Simulation summary

one Rh atom on free-standing graphene with a four-atom hole (one C and its three neighbours) / r²SCAN+rVV10 (remark: this method missed its lab check) / binding energy at the global-minimum site with respect to the free atom, positive if bound 5.31 eV / most favourable site energy per Rh atom relative to bulk Rh 0.47 eV / lowest-energy-site energy with respect to an adatom on the pristine monolayer -3.92 eV